Computed values

otherwise H-covered Si(110), reaction SiCl4(g) → SiCl3* + Cl* (dissociative adsorption) at two top atoms that surface each other across a trough (bare Si and bare Si), 1.25 nm² cell by transition-state theory on r²SCAN+rVV10 (remark: this method missed its lab check on barriers) → base-10 logarithm of the per-site rate (s⁻¹, per free site) of barrier crossing from the gas at 1 Torr and 400 °C -1.3, base-10 logarithm of the per-site rate (s⁻¹, per free site) of barrier crossing from the gas at 1 Torr and 600 °C -0.4, base-10 logarithm of the per-site rate (s⁻¹, per free site) of barrier crossing from the gas at 1 Torr and 800 °C 0.1, base-10 logarithm of the per-site rate (s⁻¹, per free site) of barrier crossing from the gas at 1 Torr and 1000 °C 0.5, log₁₀ of the first-order rate constant for reaction from the adsorbed state, in s⁻¹, at 400 °C 7.4, log₁₀ of the first-order rate constant for reaction from the adsorbed state, in s⁻¹, at 600 °C 8.6